Calculations on TiCr6Mn2 (C2/m) with r²SCAN yield a mean Bader charge (Ti) of 0.99 e, a mean Bader charge (Cr) of -0.03 e and a mean Bader charge (Mn) of -0.41 e.
With r²SCAN+rVV10, we obtain for SrCuScTe3 (P21/m) a mean Bader charge (Sr) of 1.47 e, a mean Bader charge (Cu) of 0.15 e, a mean Bader charge (Sc) of 1.70 e and a mean Bader charge (Te) of -1.11 e.
Calculations on Y4Ga5Ge2 (P2/m) with r²SCAN yield a unscreened plasma energy of free electrons of 3.88 eV, a least unscreened plasma energy over polarisations of 3.62 eV, a lowest plasmon of 14.19 eV, a sunlight absorbed by an opaque piece of 44 %, a daylight through a 10 nm film of 27 % and a width of hyperbolic range of 0.00 eV.
Calculations on Fe2Pd7Cu2 (C2/m) with r²SCAN yield a magnetisation of 0.63 T and a spin polarisation at Fermi level of -50 %.
With r²SCAN, we obtain for La3Pt2Al9 (Immm) a computed band gap of 0.0 eV.
Calculations on ordered KHg0.5Cd0.5Br3 (R3) with r²SCAN+rVV10 yield a mean Bader basin volume (K) of 23.4 Å³, a mean Bader basin volume (Hg) of 21.0 Å³, a mean Bader basin volume (Cd) of 17.0 Å³ and a mean Bader basin volume (Br) of 38.5 Å³.
With r²SCAN, we obtain for NaErO2 (R-3m) a field gradient Vzz (Na) of -0.29 ×10²¹ V/m², a field gradient's asymmetry (Na) of 0.00, a quadrupole coupling size (Na) of 0.742 MHz, a highest NQR line (Na) of 0.371 MHz, a field gradient Vzz (O) of 0.35 ×10²¹ V/m² and a field gradient's asymmetry (O) of 0.00.
With HSE06, we obtain for CuFeF6 (R-3) a sizes of the largest moments within atomic spheres (Fe) of 4.08 μB and a sizes of the largest moments within atomic spheres (Cu) of 1.29 μB.
Calculations on RhPd2Ga3 (P4/mmm) with r²SCAN yield a unscreened plasma energy of free electrons of 5.84 eV, a least unscreened plasma energy over polarisations of 5.77 eV, a lowest plasmon of 18.22 eV, a plasmonic quality −ε1/ε2 at 633 nm of 0.52, a sunlight absorbed by an opaque piece of 37 % and a daylight through a 10 nm film of 40 %.
Calculations on ZrFeCoAl (F-43m) with r²SCAN yield an electrons per atom (filled shells, Zr 4d) of 3.3, a band centre from the Fermi level (filled shells, Zr 4d) of -2.31 eV, an electrons per atom (filled shells, Fe 3d) of 6.9, a band centre from the Fermi level (filled shells, Fe 3d) of -1.63 eV, an electrons per atom (filled shells, Co 3d) of 7.9 and a band centre from the Fermi level (filled shells, Co 3d) of -1.89 eV.
With r²SCAN, we obtain for BaMg3Ge2 (C2/m) an electrons per atom (filled shells, Ba 5p) of 6.0, a band centre from the Fermi level (filled shells, Ba 5p) of -13.54 eV, an electrons per atom (filled shells, Ge 4s) of 1.7, a band centre from the Fermi level (filled shells, Ge 4s) of -8.06 eV, an electrons per atom (filled shells, Ge 4p) of 4.3 and a band centre from the Fermi level (filled shells, Ge 4p) of -1.86 eV.
With r²SCAN+rVV10, we obtain for Tl2OsBr2Cl4 (C2/m) a hole mass (at 5° from a) of 2.4 m_e, a hole mass (along b) of 2.9 m_e and a hole mass (at 5° from the normal to the ab plane) of 24 m_e.
Calculations on La8Ge3Te4S (R-3m) with r²SCAN+rVV10 yield a states at the Fermi level of 0.32 per eV per atom.
With r²SCAN, we obtain for Ta3VMo (C2/m) an electrons per atom (filled shells, Ta 5d) of 4.0, a band centre from the Fermi level (filled shells, Ta 5d) of -1.99 eV, an electrons per atom (filled shells, V 3d) of 3.9, a band centre from the Fermi level (filled shells, V 3d) of -1.38 eV, an electrons per atom (filled shells, Mo 4d) of 5.4 and a band centre from the Fermi level (filled shells, Mo 4d) of -2.05 eV.
Calculations on ordered Cs0.25Na0.5Li0.25Cl (Cmcm) with r²SCAN+rVV10 yield a volume of 25 Å³/atom.
With r²SCAN shifted to the HSE06 gap, we obtain for BaMgPF (P4/nmm) a computed onset above band gap of 0.68 eV, an onset of direct absorption at 10 per μm of 3.82 eV, a direct absorption at 589 nm of 0.00 per μm and an efficiency of an ideal solar cell 0.5 μm thick by direct absorption of 3.3 %.
With r²SCAN, we obtain for Na2RuOsO6 (P21/c) a volume of 11 Å³/atom.
Calculations on C11H12Cl2N2OS (P-1) with r²SCAN+rVV10 yield a computed band gap of 3.2 eV.
Calculations on KCoCl3 (P63/mmc) with r²SCAN+U yield a distance to the next valence band of its spin of 0.00 eV.
With r²SCAN+U+rVV10 shifted to the HSE06 gap, we obtain for GeV2I6 (C2/m) a refractive index at long wavelengths of 2.39, an electronic permittivity of 5.72, a refractive index at 589 nm of 2.56, a birefringence at long wavelengths of 0.101, a birefringence at 589 nm of 0.141 and an onset of direct absorption at 1 per μm of 2.84 eV.
Calculations on CaZn8 (I4/mmm) with r²SCAN (remark: elastically unstable) yield an elastic constant (C11) of 54.9 GPa, an elastic constant (C12) of 86.9 GPa, an elastic constant (C13) of 43.5 GPa, an elastic constant (C33) of 118 GPa, an elastic constant (C44) of 27.2 GPa and an elastic constant (C66) of 26.4 GPa.
With r²SCAN, we obtain for La3Rh6Sb2 (Im-3m) a volume of 20 Å³/atom.
With r²SCAN, we obtain for Ba2IrPtGe (P4/nmm) a colour CIELAB (L*) of 66, a colour CIELAB (a*) of 1, a colour CIELAB (b*) of 0.00 and a colour CIELAB (C*) of 1.
Calculations on LaY2Ge4 (Immm) with r²SCAN yield a nearest neighbours (Ge–Ge) of 2.52 Å, a nearest neighbours (Y–Ge) of 2.92 Å and a nearest neighbours (La–Ge) of 3.23 Å.